[r2SCAN] GaO6Tm3 (space group Cmc21): ΔH_f = -3.54 eV per atom